DFT results

HfB2O5 (#60) / r2SCAN / high-frequency dielectric constant ε_∞ 3.05 / lowest optical phonon frequency at Γ 57 cm^-1 / highest optical phonon frequency for q → 0 including the nonanalytic term 1518 cm^-1